Simulation summary

## ordered ZnSn0.25Ge0.75N2 (#1)
GAM results
remark: doubtful: it includes the strain energy of another functional's geometry
energy of mixing from ZnGeN2 and ZnSnN2 in the Pna21 structure: 12.19 meV/atom

## ordered ZnSn0.75Ge0.25N2 (#1)
HSE06 results
remark: doubtful: it includes the strain energy of another functional's geometry
energy of mixing from ZnGeN2 and ZnSnN2 in the Pna21 structure: 9.757 meV/atom